Crystal & Case & Functional & Remark & Result \\
\hline
the gas-phase ligand exchange HfCl4 + Si2H6 → HfHCl3 + SiH3SiH2Cl & - & PBE0-D3(BJ)//ωB97X-D3(BJ) & not checked against measurements & reaction enthalpy at 298 K 113.9 kJ/mol \\
gaseous SrMe2 & - & PBE0-D3(BJ) & - & Sr-C distance (centre to ligand) 2.516 Å; intrinsic atomic orbital charge on the central Sr 1.65 e; Bader charge on the central Sr 1.49 e \\
O vacancy close to the Ge(001)/GeO2 interface & 0.1 Å deep in the a-GeO2 layer measured from interface 2, bonded to 2 Ge & TASK & one site in one model; one charge is only metastable; the same calculation in HSE06 missed its lab check & transition level above valence band of Ge (0/-1) 1.89 eV; transition level above valence band of Ge (0/-2) 1.30 eV \\
180° domain wall on the (100) plane in tetragonal KNbO3 & εxx = εyy = -2%, polar axis along z & r2SCAN+rVV10 & not checked against measurements & wall energy 26.2 mJ/m²; change in polarization across the wall 105.1 μC/cm²; expansion across the wall 2 pm; largest Bloch-like polar displacement in the wall 0.000 Å \\